First-principles data

PBEsol gives the band of the antisymmetric Si-O stretch of O bonded to Mg and two Si (one mode per cell) at the reacting site after the step Mg-O-H* + HfCl4 → Mg-O-HfCl3* + HCl (earlier: MgCp2 binds at O-H and loses Cp as CpH, then H2O replaces the grafted group's Cp with OH, releasing CpH) on (101) surface of α-cristobalite SiO2 with 4.9 Q³ silanols/nm² (slab model with a cell area of 1.6 nm²) (remark: the product may have lower forms) a mean length of the stretching bonds of 1.661 Å.